Calculated properties

compound, space group, system, method, result
monoclinic Au1 V1, P2_1/m, -, WC, cell volume per atom 15.3 A^3/atom
hexagonal dilithium peroxide, P6_3/mmc, "Mg incorporated on the Li sublattice (site 2 of 2), 1 out of 16", r2SCAN+D4, M_tot per cell 1 μ_B; largest local spin magnetic moment μ_spin 0.148 μ_B